DFT results

At the r²SCAN level, an O atom (bonded to 1 In and 2 Ga; 3.72 Å from the defect) at interstitial H (charge -1; as a hydroxyl; nearest metals In at 2.5 Å, Zn at 2.6 Å, In at 2.6 Å, Ga at 2.8 Å and Zn at 2.8 Å) in amorphous InGaZnO4 (cooled at 3 K/ps) (remark: not checked against measurements; a learned potential made the glass; it may ionize in a larger cell; metals trap two of the electrons, and in HSE06 such forms are almost never as stable as charge +1; without the cell's charged background, about 0.2 eV higher per unit of positive charge; with the core hole its sign may differ) shows an initial-state O 1s binding energy relative to the average for oxygen in the defect-free film of 0.29 eV and an initial-state oxygen 1s core-electron binding energy minus that of the same atom without the defect of 0.24 eV.